Task: estimate the r2SCAN+D3(BJ) result for Ba1 La2 Mg3(101) surface (space group P4/mmm) (film 11.4 angstroms in thickness).
Answer: calculated band gap 0.00 eV

Q: What does GW (G0W0@r2SCAN) give for Al2 As3 In1 (space group Pmn21)?
A: The calculated direct band gap is 1.549 eV.

Task: estimate the rSCAN result for SrHf15C16 (space group Im-3m).
Answer: density of states within about 0.4 eV of the Fermi energy 0.216 states/eV per atom

Task: estimate the HSE12s result for N4 Ti1 W3(100) surface (space group Imm2) (film 5.7 angstroms in thickness).
Answer: density of states within about 0.2 eV of the Fermi energy 0.469 states/eV per atom

Task: estimate the HSE06 result for a neutral Ru-on-Sr antisite in SrRu2IrGa4 (space group R-3m) (32-atom cell, from the pure elements) (remark: doubtful: it includes the strain energy of another functional's geometry).
Answer: E_form 3.57 eV

Task: estimate the vdW-DF-C09 result for Ge1 Mg2 O6 Si1 (space group Cc) (remark: doubtful: it includes the strain energy of another functional's geometry).
Answer: enthalpy of formation -2.69 eV per atom

Q: What does PBEsol give for Al1 Ca1 Cu2(11-20) surface (space group R3m) (film 8.3 angstroms in thickness)?
A: The specific surface energy is 1.23 J/m².

Task: estimate the HSE06 result for the (001) surface of LiVSi2O6 (space group C2/c) (4.9 Å film).
Answer: largest on-site spin moment 1.607 μB

Q: What does r²SCAN give for the (001) surface of Sc4In2O (space group I4/mmm) (15.1 Å film)?
A: The mean NN distance is 2.484 Å, the distance between the top and bottom atomic planes of the slab is 12.33 Å and the shortest interatomic contact is 2.164 Å.

Task: estimate the HSE06 result for a (001) surface slab of Y1 Zn3 (around 10 Å in thickness).
Answer: calculated band gap 0.00 eV

Task: estimate the PBEsol+DMFT result for Bi1 Se2 Ti1(11-20) surface (space group P-6m2) (film 7.0 angstroms in thickness).
Answer: largest screened d-shell local moment in the paramagnetic phase 0.323 μB, largest instantaneous d-electron local moment 1.570 μB and quasi-particle mass in units of the bare band mass 1.246

Q: What does PBEsol+DMFT give for As1 Rh6 Sn3 Sr1 (space group P-6m2)?
A: The largest screened d-shell local moment in the paramagnetic phase is 0.060 μB and the largest instantaneous d-electron local moment is 1.166 μB.